Relaxed structures from a DFT study of the aqueous cleavage of the Si-N bond of Si(NH2)2(OH)-NHSiH3 (a cluster model of silicon nitride) by water; 4 further explicit waters

They can include metastable forms and fragments. Learned potentials proposed many of the starting structures.

The reactants' complex (19 H, 3 N, 6 O and 2 Si atoms, singlet), relaxed in B3LYP-D4 in a continuum of water:
30
pbc="F F F"
N 2.457 0.62 0.981
Si 0.893 -0.004 0.701
N -0.153 1.438 1.204
O 0.388 -0.374 -0.76
N 0.602 -1.277 1.808
Si -0.378 -2.691 1.589
O 0.626 1.494 -2.626
O 1.445 -2.416 -2.12
O 0.361 3.478 -0.765
O -2.166 -0.659 -1.359
O -2.913 0.649 0.914
H 2.745 1.493 0.539
H 3.245 -0.022 1.038
H -0.015 2.25 0.562
H -1.168 1.196 1.169
H -3.152 -0.03 1.563
H 1.02 -1.181 2.734
H 0.078 -3.508 0.435
H -1.807 -2.36 1.355
H -0.273 -3.503 2.826
H 0.575 0.753 -1.951
H 1.516 1.436 -3.003
H 0.049 1.766 2.155
H 1.168 -3.208 -1.637
H -0.407 4.024 -0.989
H 0.455 2.841 -1.519
H -1.185 -0.562 -1.164
H -2.321 -0.133 -2.157
H -2.742 0.149 0.074
H 1.057 -1.66 -1.598

The products' complex (19 H, 3 N, 6 O and 2 Si atoms, singlet), relaxed in B3LYP-D4 in a continuum of water:
30
pbc="F F F"
N -0.609 -2.951 0.357
Si -0.586 -1.182 -0.584
N -0.762 0.52 -1.543
O -1.868 -0.799 0.432
N -0.098 2.66 0.476
Si -1.529 3.389 1.125
O 2.566 0.79 -1.348
O -0.955 -1.928 -2.041
O 2.715 -2.822 0.111
O 1.309 0.432 2.107
O 0.932 -0.9 -0.146
H 0.126 -3.58 0.019
H -1.497 -3.458 0.293
H -0.087 0.564 -2.31
H -1.685 0.676 -1.959
H -2.271 0.076 0.354
H 0.582 3.29 0.046
H -2.48 2.298 1.459
H -1.331 4.208 2.355
H -2.115 4.265 0.081
H 1.147 -0.11 1.277
H 1.921 0.167 -0.895
H 3.169 -2.869 -0.742
H -0.991 -2.894 -2.066
H -0.426 -2.809 1.354
H 2.034 -2.09 -0.002
H 0.399 1.997 1.083
H 0.712 0.057 2.771
H -0.556 1.326 -0.918
H 2.236 1.676 -1.143

An intermediate (19 H, 3 N, 6 O and 2 Si atoms, singlet), relaxed in B3LYP-D4 in a continuum of water:
30
pbc="F F F"
N 1.458 2.029 -0.257
Si 0.664 0.197 -0.245
N -0.031 -1.733 -0.215
O -0.708 0.702 0.431
N 0.894 0.096 -1.968
Si 0.4 -1.023 -3.186
O 1.116 -1.722 2.95
O -1.481 3.173 0.86
O -2.97 -0.032 -0.755
O -1.222 -0.327 2.785
O 1.942 -0.272 0.724
H 1.475 2.393 0.699
H 2.424 2.065 -0.598
H -0.917 -1.86 -0.715
H 0.62 -2.451 -0.547
H -1.153 2.234 0.702
H 1.346 0.911 -2.383
H 0.746 -0.443 -4.506
H 1.065 -2.348 -3.056
H -1.066 -1.287 -3.142
H -2.008 -0.885 2.691
H 1.601 -1.457 3.746
H -2.706 -0.39 -1.615
H -0.964 3.493 1.612
H 0.915 2.697 -0.812
H 1.731 -0.852 1.491
H -2.108 0.245 -0.322
H -1.065 0.072 1.868
H -0.243 -1.972 0.758
H 0.244 -1.251 3.006

The products' complex (19 H, 3 N, 6 O and 2 Si atoms, singlet), relaxed in B3LYP-D4 in a continuum of water:
30
pbc="F F F"
N -0.66 -2.965 0.324
Si -0.629 -1.186 -0.6
N -0.798 0.526 -1.54
O -1.88 -0.793 0.449
N -0.061 2.65 0.469
Si -1.474 3.391 1.143
O 2.539 0.741 -1.413
O -1.042 -1.913 -2.055
O 2.674 -2.859 0.084
O 1.339 0.393 2.058
O 0.902 -0.932 -0.191
H 0.039 -3.614 -0.05
H -1.566 -3.445 0.291
H -0.14 0.565 -2.323
H -1.728 0.7 -1.935
H -2.264 0.093 0.395
H 0.618 3.273 0.029
H -2.431 2.308 1.489
H -1.248 4.204 2.372
H -2.068 4.276 0.112
H 1.154 -0.146 1.231
H 1.893 0.124 -0.952
H 3.491 -2.511 -0.301
H -1.099 -2.877 -2.088
H -0.433 -2.84 1.314
H 2.001 -2.12 -0.027
H 0.439 1.978 1.065
H 0.751 0.025 2.732
H -0.565 1.325 -0.916
H 2.246 1.63 -1.167

An intermediate (19 H, 3 N, 6 O and 2 Si atoms, singlet), relaxed in B3LYP-D4 in a continuum of water:
30
pbc="F F F"
N 2.034 0.559 -2.225
Si 0.588 0.686 -0.778
N 1.519 -0.499 0.122
O 1.025 2.316 -0.76
N -0.557 0.141 -1.973
Si -2.275 0.22 -1.847
O 0.28 2.087 2.717
O -0.617 0.901 0.467
O 0.515 -0.587 3.615
O -1.345 -1.541 1.722
O 0.139 -2.907 -0.126
H 2.171 -0.39 -2.587
H 2.943 0.877 -1.879
H 2.499 -0.66 -0.105
H 0.69 -2.069 -0.136
H 0.469 0.37 3.399
H -0.22 -0.162 -2.884
H -2.847 -0.666 -0.801
H -2.795 1.59 -1.592
H -2.823 -0.229 -3.157
H -0.944 -2.162 1.065
H 0.523 2.839 -0.119
H -0.148 -0.989 3.015
H -0.094 1.723 1.869
H 1.808 1.152 -3.028
H -0.288 -2.933 -0.995
H -0.958 0.076 0.871
H -2.256 -1.84 1.859
H 1.419 -0.466 1.136
H -0.454 2.562 3.135

An intermediate (19 H, 3 N, 6 O and 2 Si atoms, singlet), relaxed in B3LYP-D4 in a continuum of water:
30
pbc="F F F"
N 1.424 -1.817 0.725
Si -0.109 -1.024 -0.188
N 0.018 -2.154 -1.46
O -1.03 -1.303 1.17
N -1.725 -0.181 -1.138
Si -1.276 1.038 -2.379
O 0.635 0.449 -0.273
O 2.903 0.811 -1.681
O -2.293 1.118 1.526
O 0.178 1.87 1.727
O 1.806 0.154 2.9
H 1.266 -2.776 1.05
H 2.273 -1.832 0.151
H 0.734 -2.873 -1.493
H 1.632 -1.237 1.558
H -1.637 -0.567 1.414
H -2.36 -0.899 -1.507
H -2.421 1.162 -3.314
H -0.091 0.575 -3.125
H -1.05 2.329 -1.703
H 0.47 1.112 0.541
H -0.623 -2.223 -2.244
H 2.612 0.88 -2.602
H 2.065 0.682 -1.166
H -2.26 0.294 -0.397
H -2.815 1.315 2.317
H 0.438 2.798 1.64
H -1.372 1.529 1.676
H 1.413 -0.092 3.75
H 1.195 0.863 2.523

An intermediate (19 H, 3 N, 6 O and 2 Si atoms, singlet), relaxed in B3LYP-D4 in a continuum of water:
30
pbc="F F F"
N -0.967 -1.098 1.881
Si -0.692 -0.17 0.431
N -1.44 -1.699 -0.642
O -1.922 0.84 -0.074
N 0.008 1.354 1.599
Si 0.984 2.493 0.612
O 0.54 0.264 -2.935
O 1.53 -2.407 2.497
O 2.95 -1.076 0.483
O 0.685 -0.186 -0.393
O -2.118 0.837 -2.836
H -1.088 -0.604 2.764
H -1.629 -1.871 1.849
H -2.413 -1.937 -0.424
H -1.409 -1.484 -1.643
H 0.655 -1.989 2.301
H -0.763 1.832 2.078
H 0.988 3.789 1.339
H 0.358 2.699 -0.705
H 2.368 1.995 0.525
H -1.146 0.687 -2.981
H 1.088 1.041 -3.122
H 2.124 -2.006 1.822
H -0.886 -2.551 -0.516
H 0.594 0.964 2.346
H 3.28 -1.677 -0.201
H 2.068 -0.719 0.122
H 0.637 0.097 -1.934
H -2.088 0.861 -1.046
H -2.296 1.72 -3.194

An intermediate (19 H, 3 N, 6 O and 2 Si atoms, singlet), relaxed in B3LYP-D4 in a continuum of water:
30
pbc="F F F"
N 2.024 0.121 -1.619
Si 0.664 0.174 -0.18
N 1.211 -1.383 0.419
O 1.192 1.549 0.45
N -0.624 0.157 -1.348
Si -2.304 0.481 -1.134
O 0.115 2.127 2.707
O -0.814 0.079 1.212
O -1.821 -2.282 1.912
O 1.579 3.542 -1.207
O -0.622 -3.329 -0.312
H 1.943 0.946 -2.221
H 1.981 -0.701 -2.231
H 2.156 -1.669 0.165
H 0.085 -2.633 -0.154
H -1.519 -2.768 1.103
H -0.352 0.078 -2.326
H -3.054 -0.595 -0.437
H -2.587 1.755 -0.423
H -2.882 0.597 -2.502
H 2.47 3.875 -1.026
H 0.727 1.895 3.421
H -2.789 -2.269 1.857
H -0.653 0.695 1.969
H 2.97 0.15 -1.225
H -1.08 -3.041 -1.116
H -1.198 -0.784 1.545
H 1.447 2.781 -0.556
H 1.097 -1.534 1.421
H 0.638 1.986 1.839
